DFT results

| Formula | Space group | Case | Functional | Result |
|---|---|---|---|---|
| Sc2O3 (scandia) | R-3c, no. 167 | - | r²SCAN | lattice thermal conductivity in its best direction at 300 K by the Boltzmann equation in r2SCAN 15.52 W/(m K) |
| Cu4 Si2 Sr1 | Cmmm, no. 65 | (041) surface plane | r²SCAN | surface energy 1.01 J/m² |